First-principles data

LAK run on Zr2Ni2Sn (space group P42/mnm), r2SCAN structure finished: vF (Fermi-surface average) = 2.89 ×10⁵ m/s
LAK run on RhAs (space group Pnma), r2SCAN structure, axes b < a < c finished: vF (Fermi-surface average) = 4.44 ×10⁵ m/s
r2SCAN+SOC run on YNiAl2 (space group Cmcm), r2SCAN structure, axes a < c < b finished: vF (Fermi-surface average) = 5.53 ×10⁵ m/s
HSE06 hybrid DFT run on Pd3S (space group No. 63), crystal structure from r²SCAN, cell edges b, c, a in order of increasing length finished: vF (Fermi-surface average) = 6.15 ×10⁵ m/s
r2SCAN meta-GGA run on Au2InGa2 (space group No. 194), r²SCAN geometry finished: vF (Fermi-surface average) = 10.9 ×10⁵ m/s
r2SCAN meta-GGA run on D022 TaPd3, r²SCAN geometry finished: vF (Fermi-surface average) = 6.34 ×10⁵ m/s
r2SCAN meta-GGA run on La3Pt4Zn4 (space group No. 71), structure optimized with r2SCAN, axes chosen so that c > b > a finished: vF (Fermi-surface average) = 4.92 ×10⁵ m/s
DFT (PBEsol) run on Nb5Ga13 (space group No. 65), after r2SCAN structural relaxation, unit cell with c < a < b finished: vF (Fermi-surface average) = 4.33 ×10⁵ m/s